Calculated properties

Task: estimate the r2SCAN + T-matrix and Boltzmann transport result for a vanadium substitutional on carbon in 4H-SiC (polytype 4H, cubic-like (k) C position, uncharged defect, 3 unpaired e⁻, V displaced on relaxation to an interstitial-like position next to the vacated site, directional mean) (remark: this method missed its lab check; leaves out scattering by the defect's spin or reorientation; rough, as it's largely extrapolated to long waves).
Answer: lattice thermal conductivity at 300 K (1e21 defects/cm³) 69.9 W/(m K)

Task: estimate the PBEsol (partly with r2SCAN force constants) + T-matrix and Boltzmann transport result for aluminum vacancies in wurtzite AlN (defects of charge -3, no scattering by free electrons or holes, mean over crystal directions) (remark: the same calculation in r2SCAN missed its lab check on dopants that give free carriers; the defect's scattering is probably a little low; a lower structure may have been missed; this charge state may not be the stable one; rough, as a distortion around the defect is nearly unstable).
Answer: lattice thermal conductivity at 300 K (1e17 defects/cm³) 312 W/(m K), lattice thermal conductivity at 300 K (1e18 defects/cm³) 304 W/(m K), lattice thermal conductivity at 300 K (1e19 defects/cm³) 251 W/(m K), lattice thermal conductivity at 300 K (1e20 defects/cm³) 121 W/(m K) and lattice thermal conductivity at 300 K (1e21 defects/cm³) 36.3 W/(m K)

Q: What does HSE06 (partly with r2SCAN force constants) + T-matrix and Boltzmann transport give for an iron substitutional on silicon (Fe<sub>Si</sub>) in beta-Si<sub>3</sub>N<sub>4</sub> (isotropic average, -2 charge state, 4 unpaired spins, electron-phonon scattering not included) (remark: the same calculation in r2SCAN missed its lab check on dopants that give free carriers; the defect's scattering is probably a little low; leaves out scattering by the defect's spin or reorientation; may not be converged in the phonon mesh; this method makes the pure crystal's conductivity far too high)?
A: The lattice thermal conductivity at 300 K (1e17 defects/cm³) is 203 W/(m K), the lattice thermal conductivity at 300 K (1e18 defects/cm³) is 195 W/(m K), the lattice thermal conductivity at 300 K (1e19 defects/cm³) is 150 W/(m K) and the lattice thermal conductivity at 300 K (1e20 defects/cm³) is 71.5 W/(m K).

Q: What does PBEsol (partly with r2SCAN force constants) + T-matrix and Boltzmann transport give for a lead substitutional on gallium (Pb<sub>Ga</sub>) in alpha-GaN (charge state +1, free-carrier scattering neglected, defect concentration 1 × 10²⁰ cm⁻³, directionally averaged) (remark: the same calculation in r2SCAN missed its lab check on dopants that give free carriers; from a small supercell, whose images affect the defect strongly)?
A: The lattice thermal conductivity at 300 K (with only the defect's mass change) is 101 W/(m K).

Task: estimate the PBEsol (partly with r2SCAN force constants) + T-matrix and Boltzmann transport result for a hydrogen substitutional on oxygen (H<sub>O</sub>) in baddeleyite (ZrO<sub>2</sub>) (O_3c site, defect charge +1, N<sub>def</sub> = 1×10²⁰ cm⁻³, scattering by carriers omitted, directional average) (remark: the same calculation in r2SCAN missed its lab check on dopants that give free carriers; the defect's scattering is probably a little low; the host's anharmonic force constants fit less well than usual).
Answer: lattice thermal conductivity at 300 K (free paths limited by boundaries to 20 nm) 4.91 W/(m K), lattice thermal conductivity at 300 K (free paths limited by boundaries to 100 nm) 7.17 W/(m K) and lattice thermal conductivity at 300 K (free paths limited by boundaries to 1000 nm) 9.36 W/(m K)

Task: estimate the r2SCAN + T-matrix and Boltzmann transport result for Ge on C's site in C [Fd-3m] (neutral) (remark: this method missed its lab check).
Answer: lattice thermal conductivity at 300 K (1e17 defects/cm³) 2320 W/(m K), lattice thermal conductivity at 300 K (1e18 defects/cm³) 2160 W/(m K), lattice thermal conductivity at 300 K (1e19 defects/cm³) 1510 W/(m K) and lattice thermal conductivity at 300 K (1e20 defects/cm³) 577 W/(m K)

Task: estimate the HSE06 (partly with r2SCAN force constants) + T-matrix and Boltzmann transport result for gold at an interstitial site (Au<sub>i</sub>) in c-Si (charge state +1, free-carrier scattering neglected, defect concentration 1 × 10²⁰ cm⁻³) (remark: the same calculation in r2SCAN missed its lab check on dopants that give free carriers; from a small supercell, whose images affect the defect strongly; rough, as an atom is too loosely held to be harmonic).
Answer: lattice thermal conductivity at 300 K (free paths limited by boundaries to 20 nm) 12.4 W/(m K), lattice thermal conductivity at 300 K (free paths limited by boundaries to 100 nm) 22.1 W/(m K) and lattice thermal conductivity at 300 K (free paths limited by boundaries to 1000 nm) 30.6 W/(m K)

Task: estimate the PBEsol (partly with r2SCAN force constants) + T-matrix and Boltzmann transport result for a gallium substitutional on aluminum (Ga<sub>Al</sub>) in corundum (Al<sub>2</sub>O<sub>3</sub>) (1E20 defects/cm3 of charge -2, Ga relaxes away from the ideal site, no phonon scattering by carriers, direction-averaged) (remark: the same calculation in r2SCAN missed its lab check on dopants that give free carriers; may not be converged in the phonon mesh).
Answer: lattice thermal conductivity at 300 K (with only the defect's mass change) 31.9 W/(m K)

Task: estimate the PBEsol (partly with r2SCAN force constants) + T-matrix and Boltzmann transport result for Fe on Al's site in zinc-blende AlAs [F-43m] (neutral, 5 unpaired electrons, 1e20 defects/cm³) (remark: the same calculation in r2SCAN missed its lab check; leaves out scattering by the defect's spin or reorientation).
Answer: lattice thermal conductivity at 300 K (with only the defect's mass change) 59.0 W/(m K) and lattice thermal conductivity at 300 K (with only the defect's force-constant change) 49.5 W/(m K)

Q: What does HSE06 (partly with r2SCAN force constants) + T-matrix and Boltzmann transport give for phosphorus at an interstitial site (P<sub>i</sub>) in cubic BN (charge state +1, free-carrier scattering neglected) (remark: the same calculation in r2SCAN missed its lab check on dopants that give free carriers; the defect's scattering is probably a little low)?
A: The lattice thermal conductivity at 300 K (1e17 defects/cm³) is 900 W/(m K), the lattice thermal conductivity at 300 K (1e18 defects/cm³) is 862 W/(m K), the lattice thermal conductivity at 300 K (1e19 defects/cm³) is 642 W/(m K) and the lattice thermal conductivity at 300 K (1e20 defects/cm³) is 262 W/(m K).

Task: estimate the HSE06 (partly with r2SCAN force constants) + T-matrix and Boltzmann transport result for a beryllium substitutional on zinc (Be<sub>Zn</sub>) in zincite (ZnO) (charge state 0, defect concentration 1×10²⁰ cm⁻³, orientational average) (remark: the same calculation in r2SCAN missed its lab check).
Answer: lattice thermal conductivity at 300 K (with only the defect's mass change) 48.1 W/(m K) and lattice thermal conductivity at 300 K (with only the defect's force-constant change) 47.7 W/(m K)

Task: estimate the HSE06 (partly with r2SCAN force constants) + T-matrix and Boltzmann transport result for a germanium substitutional on zinc (Ge<sub>Zn</sub>) in ZnInGaO<sub>4</sub> [R3m] (ordered approximant, 1e20 defects/cc, each with charge +2, excl. free-carrier scattering, directional avg.) (remark: the same calculation in r2SCAN missed its lab check on dopants that give free carriers; the defect's scattering is probably a little low; the real, disordered material conducts heat much less well).
Answer: lattice thermal conductivity at 300 K (free paths limited by boundaries to 20 nm) 5.13 W/(m K), lattice thermal conductivity at 300 K (free paths limited by boundaries to 100 nm) 8.71 W/(m K) and lattice thermal conductivity at 300 K (free paths limited by boundaries to 1000 nm) 14.5 W/(m K)

Q: What does r2SCAN + T-matrix and Boltzmann transport give for a fluorine substitutional on arsenic (F<sub>As</sub>) in zinc-blende GaAs (charge state +2, off-center F, free-carrier scattering neglected, defect concentration 1×10²⁰ cm⁻³) (remark: this method missed its lab check on dopants that give free carriers; the defect's scattering is probably a little low)?
A: The lattice thermal conductivity at 300 K (free paths limited by boundaries to 20 nm) is 4.81 W/(m K), the lattice thermal conductivity at 300 K (free paths limited by boundaries to 100 nm) is 8.03 W/(m K) and the lattice thermal conductivity at 300 K (free paths limited by boundaries to 1000 nm) is 12.1 W/(m K).

Q: What does PBEsol (partly with r2SCAN force constants) + T-matrix and Boltzmann transport give for Be on Mg's site in MgO [Fm-3m] (neutral, Be relaxed off the site) (remark: the same calculation in r2SCAN missed its lab check)?
A: The lattice thermal conductivity at 300 K (1e17 defects/cm³) is 54.2 W/(m K), the lattice thermal conductivity at 300 K (1e18 defects/cm³) is 54.1 W/(m K), the lattice thermal conductivity at 300 K (1e19 defects/cm³) is 52.6 W/(m K), the lattice thermal conductivity at 300 K (1e20 defects/cm³) is 43.3 W/(m K) and the lattice thermal conductivity at 300 K (1e21 defects/cm³) is 23.8 W/(m K).

Task: estimate the r2SCAN + T-matrix and Boltzmann transport result for a vacancy on O's site in beta-Ga2O3 [C2/m] (threefold (two octahedral Ga neighbors) O site, neutral, 1e20 defects/cm³, averaged over directions) (remark: this method missed its lab check; a lower structure may have been missed; this charge state may not be the stable one).
Answer: lattice thermal conductivity at 300 K (free paths limited by boundaries to 20 nm) 5.53 W/(m K), lattice thermal conductivity at 300 K (free paths limited by boundaries to 100 nm) 8.57 W/(m K) and lattice thermal conductivity at 300 K (free paths limited by boundaries to 1000 nm) 12.3 W/(m K)

Task: estimate the HSE06 (partly with r2SCAN force constants) + T-matrix and Boltzmann transport result for a hafnium substitutional on indium (Hf<sub>In</sub>) in ZB InP (charge state +1, free-carrier scattering neglected, defect concentration 1 × 10²⁰ cm⁻³) (remark: the same calculation in r2SCAN missed its lab check on dopants that give free carriers).
Answer: lattice thermal conductivity at 300 K (with only the defect's mass change) 39.0 W/(m K)

Q: What does r2SCAN + T-matrix and Boltzmann transport give for lithium at an interstitial site (Li<sub>i</sub>) in wurtzite BeO (charge state +1, free-carrier scattering neglected, defect concentration 1 × 10²⁰ cm⁻³) (remark: this method missed its lab check on dopants that give free carriers; the defect's scattering is probably a little low)?
A: The lattice thermal conductivity at 300 K (perpendicular to c) is 236 W/(m K) and the lattice thermal conductivity at 300 K (along c) is 227 W/(m K).

Q: What does PBEsol (partly with r2SCAN force constants) + T-matrix and Boltzmann transport give for a titanium substitutional on boron (Ti<sub>B</sub>) in cubic BAs (uncharged, 1 unpaired e⁻, titanium relaxed to a quasi-interstitial position beside the vacated site, 1E20 defects/cc) (remark: the same calculation in r2SCAN missed its lab check; leaves out scattering by the defect's spin or reorientation; rough, as its electronic state depends on the k-points; sensitive to a small gap between the defect's levels)?
A: The lattice thermal conductivity at 300 K (with only the defect's mass change) is 394 W/(m K) and the lattice thermal conductivity at 300 K (with only the defect's force-constant change) is 77.7 W/(m K).

Q: What does PBEsol (partly with r2SCAN force constants) + T-matrix and Boltzmann transport give for a vanadium substitutional on germanium in zinc-blende GeSi (ordered structure, charge state -1, 2 unpaired electrons, free-carrier scattering neglected, defect concentration 1 × 10²⁰ cm⁻³) (remark: the same calculation in r2SCAN missed its lab check on dopants that give free carriers; leaves out scattering by the defect's spin or reorientation; from a small supercell, whose images affect the defect strongly; the real, disordered material conducts heat much less well)?
A: The lattice thermal conductivity at 300 K (free paths limited by boundaries to 20 nm) is 7.10 W/(m K), the lattice thermal conductivity at 300 K (free paths limited by boundaries to 100 nm) is 14.2 W/(m K) and the lattice thermal conductivity at 300 K (free paths limited by boundaries to 1000 nm) is 25.4 W/(m K).

Q: What does r2SCAN + T-matrix and Boltzmann transport give for a cobalt substitutional on aluminum (Co<sub>Al</sub>) in zinc-blende AlP (charge state -1, 3 unpaired electrons, free-carrier scattering neglected) (remark: this method missed its lab check on dopants that give free carriers; the defect's scattering is probably a little low; leaves out scattering by the defect's spin or reorientation)?
A: The lattice thermal conductivity at 300 K (1e17 defects/cm³) is 106 W/(m K), the lattice thermal conductivity at 300 K (1e18 defects/cm³) is 105 W/(m K), the lattice thermal conductivity at 300 K (1e19 defects/cm³) is 98.3 W/(m K), the lattice thermal conductivity at 300 K (1e20 defects/cm³) is 66.5 W/(m K) and the lattice thermal conductivity at 300 K (1e21 defects/cm³) is 27.3 W/(m K).

Task: estimate the PBEsol (partly with r2SCAN force constants) + T-matrix and Boltzmann transport result for Li on In's site in zinc-blende InAs [F-43m] (charge -2, no free-carrier scattering, 1e20 defects/cm³) (remark: the same calculation in r2SCAN missed its lab check on dopants that give free carriers; the change in the bonds probably reaches beyond the atoms calculated; the host's gap nearly or wholly closes in this functional).
Answer: lattice thermal conductivity at 300 K (with only the defect's mass change) 16.2 W/(m K)

Task: estimate the HSE06 (partly with r2SCAN force constants) + T-matrix and Boltzmann transport result for interstitial O in AlSb [F-43m] (charge -2, no free-carrier scattering, 1e20 defects/cm³) (remark: the same calculation in r2SCAN missed its lab check on dopants that give free carriers; the defect's scattering is probably a little low).
Answer: lattice thermal conductivity at 300 K (with only the defect's force-constant change, as if it had no mass) 20.1 W/(m K)

Task: estimate the PBEsol (partly with r2SCAN force constants) + T-matrix and Boltzmann transport result for C on O's site in monoclinic HfO2 [P21/c] (threefold O site, charge +4, C relaxed off the site, like an interstitial beside a vacancy, no free-carrier scattering, 1e20 defects/cm³, averaged over directions) (remark: the same calculation in r2SCAN missed its lab check on dopants that give free carriers; the defect's scattering is probably a little low; the host's anharmonic force constants fit less well than usual).
Answer: lattice thermal conductivity at 300 K (free paths limited by boundaries to 20 nm) 4.07 W/(m K), lattice thermal conductivity at 300 K (free paths limited by boundaries to 100 nm) 5.75 W/(m K) and lattice thermal conductivity at 300 K (free paths limited by boundaries to 1000 nm) 7.78 W/(m K)

Q: What does r2SCAN + T-matrix and Boltzmann transport give for Mo on B's site in zinc-blende BP [F-43m] (charge -1, no free-carrier scattering, 1e20 defects/cm³) (remark: this method missed its lab check on dopants that give free carriers)?
A: The lattice thermal conductivity at 300 K (with only the defect's mass change) is 149 W/(m K) and the lattice thermal conductivity at 300 K (with only the defect's force-constant change) is 231 W/(m K).

Task: estimate the HSE06 (partly with r2SCAN force constants) + T-matrix and Boltzmann transport result for Zn on In's site in bixbyite In2O3 [Ia-3] (C2-symmetric In site, charge -1, no free-carrier scattering) (remark: the same calculation in r2SCAN missed its lab check on dopants that give free carriers; the defect's scattering is probably a little low).
Answer: lattice thermal conductivity at 300 K (1e17 defects/cm³) 12.8 W/(m K), lattice thermal conductivity at 300 K (1e18 defects/cm³) 12.8 W/(m K), lattice thermal conductivity at 300 K (1e19 defects/cm³) 12.7 W/(m K), lattice thermal conductivity at 300 K (1e20 defects/cm³) 12.3 W/(m K) and lattice thermal conductivity at 300 K (1e21 defects/cm³) 9.82 W/(m K)